Q: What does r2SCAN+rVV10 give for natroxalate (Na2C2O4)?
A: The density is 2.46 g/cm3, the decomposition energy (negative if stable) is 20 meV atom⁻¹ and the cohesive energy is 5.30 eV/atom.

Q: What does PBEsol give for YTiNi in P4/nmm, tetragonal?
A: The G is 36 GPa and the elastic modulus (E) is 97 GPa.

Q: What does Meep, on r2SCAN give for Sr2Ga7Ge in P-4m2, tetragonal?
A: The polarization extinction ratio (PER) of the wire grid at 193 nm is 7.8 dB and the wire-grid polarizer transmittance at 193 nm is 27 %.

Task: estimate the PBEsol result for the zincblende CoN(110) surface (non-spin-polarized).
Answer: workfunction 5.17 eV